Calculated properties

Formula	Space group	Method	Stabilisation energy of spiral magnetic order with respect to the lowest-energy collinear order [meV per magnetic atom]	Twist rate of the spin spiral [° per nm]	Deviation from collinearity of the nearest mutually rotated spins in the spin spiral [°]
MnCo2In8	Cmmm	r2SCAN	0.0	0	0.00